{"compound": "dissociative electron ionisation of an isolated TaHCl3 molecule into TaCl3⁺, atomic hydrogen and 2 outgoing electrons", "method": "PBE0-D3(BJ)//ωB97X-D3(BJ)", "remark": "not checked against measurements", "minimum energy thermochemically required for the reaction at 0 K [eV]": 10.31}
{"compound": "gas-phase dissociative ionization e⁻ + SiHMe2Cl → SiHMe2⁺ + Cl + 2 e⁻", "method": "r2SCAN-D4//ωB97X-D3(BJ)", "remark": "not checked against measurements", "minimum energy thermochemically required for the reaction at 0 K [eV]": 11.67}
{"compound": "the gas-phase dissociative ionization e⁻ + SiCl2(NH2) → SiCl2 + NH2⁺ + 2 e⁻", "method": "ωB97M-V//ωB97X-D3(BJ)", "remark": "not checked against measurements", "minimum energy thermochemically required for the reaction at 0 K [eV]": 13.72}
{"compound": "I⁻ + TiI2⁺ ion-pair channel of gas-phase TiI3 under electron impact", "method": "r2SCAN-D4//ωB97X-D3(BJ)", "remark": "not checked against measurements", "minimum energy thermochemically required for the reaction at 0 K [eV]": 7.74}